Calculations on the (11$\bar{2}$0) face of ordered Na$_{0.5}$Li$_{2.5}$P [P3m1] (10.8 Å slab) with PBEsol yield an electron affinity (EA) of 2.3 eV.